bare (001) face of AlAs with the β-type centered (4×4) reconstruction, neutral Ga atom on Al's site, 1.28 nm² cell
functional: ωB97M-V//r²SCAN+rVV10
remark: r2SCAN+rVV10 missed its lab check
E_seg (atomic layer 9 → 3, negative = favorable): -0.09 eV
segregation energy from the ninth to the fifth atomic layer (negative if favourable): 0.00 eV
segregation energy from the ninth to the seventh atomic layer (negative if favorable): 0.00 eV